Simulation summary

[r2SCAN meta-GGA] NaLiSnO3 (space group C2/m): electrons per atom (filled shells, Sn 5s) = 0.7, band centre from the valence band top (filled shells, Sn 5s) = -5.44 eV, electrons per atom (filled shells, Sn 5p) = 0.9, band centre from the valence band top (filled shells, Sn 5p) = -2.99 eV, electrons per atom (filled shells, O 2p) = 5.1, band centre from the valence band top (filled shells, O 2p) = -1.40 eV
[r2SCAN meta-GGA] AuSc6Se3S2 (space group C2/m): nearest neighbours (Sc–S) = 2.63 Å, nearest neighbours (Au–Sc) = 2.68 Å, nearest neighbours (Sc–Se) = 2.72 Å
[r²SCAN+rVV10] Sr4AuSb2 (space group R-3m): mean Bader basin volume (Sr) = 22.1 Å³, mean Bader basin volume (Au) = 36.3 Å³, mean Bader basin volume (Sb) = 57.2 Å³
[r²SCAN+rVV10] Mg2Cd2Te3Se (space group C2): electron mass (at 24° from the normal to the ab plane) = 0.17 m_e, electron mass (along b) = 0.17 m_e, electron mass (at 24° from a) = 0.18 m_e
[r2SCAN meta-GGA] CuMgGe2O6 (space group C2/c): energy above hull = 52 meV/atom, cohesive energy = 4.86 eV/atom, density = 4.96 g/cm³
[r2SCAN meta-GGA] Ba3Ca2Ag2 (space group C2/m): states at the Fermi level = 0.99 per eV per atom
[r²SCAN+rVV10 shifted to the HSE06 gap] RbMgZnBr5 (space group C2/c): refractive index at 589 nm (at 9° from a) = 1.81, refractive index at 589 nm (along b) = 1.83, refractive index at 589 nm (nearly perpendicular to the ab plane) = 1.85
[r2SCAN meta-GGA] NaLi2YCl6 (space group R3): r2SCAN gap without the coupling = 5.71 eV